[RPBE//r2SCAN+rVV10] 4H-polytype SiC(000-1) otherwise covered by H, reaction BH2* → BH* + H* (decomposition of an adsorbed fragment; the group's H moves to a surface C atom that is two bonds from its site) at two neighbouring top atoms (C-BH2 and bare C), 0.98 nm² simulation cell (remark: r2SCAN+rVV10 missed its lab check on barriers): activation barrier = 1.04 eV, reverse barrier = 1.02 eV